## TlS2Cl4 (P1)
r²SCAN+rVV10 results
mean atomic volume: 29.1 Å^3/atom

## monoclinic Zr4Co2Zn5 (P2/m, #10)
r²SCAN results
magnetic moment: 0.00 μB/atom